Calculated properties

The (0001) surface plane of Ni9Pd4SiTe25 (space group P3) was studied in the study of adsorption in HSE06+D4 (starting from r2SCAN's structures), where its adsorption energy ΔE_S calculated with HSE06+D4 equals -0.72 eV.

The (010) surface plane of ordered In0.75Ga0.25N (space group Pmn2_1) was studied in the study of adsorption in HSE06+D4 (starting from r2SCAN's structures), where its adsorption energy ΔE_S calculated with HSE06+D4 equals -0.76 eV.

The (010) surface plane of yttrium(III) sulfide (Y2S3) (space group Fddd) was studied in the study of adsorption in HSE06+D4 (starting from r2SCAN's structures), where its adsorption energy ΔE_S calculated with HSE06+D4 equals -0.21 eV.

The (100) surface plane of RaPo (space group Fm-3m) was studied in the study of adsorption in HSE06+D4 (starting from r2SCAN+rVV10's structures), where its adsorption energy ΔE_S calculated with HSE06+D4 equals 0.23 eV.

The (110) surface of Ag2BeSnSe4 (space group I-4) was studied in the study of adsorption in HSE06+D4 (starting from r2SCAN+rVV10's structures), where its adsorption energy ΔE_S calculated with HSE06+D4 equals -0.33 eV.